Calculated properties

crystal, system, functional, remark, ¹⁷O quadrupole coupling C_Q (eQV_zz/h) [MHz], EFG asymmetry parameter η
low-density non-crystalline InGaZnO4 (mass density 5.53 g/cm³), "O atom (bonded to 3 In and 1 Ga at 1.87 to 2.42 Å), undefected host, quenched structure no. 2", r²SCAN, such values missed their lab check; a learned potential made the glass, 2.83, 0.59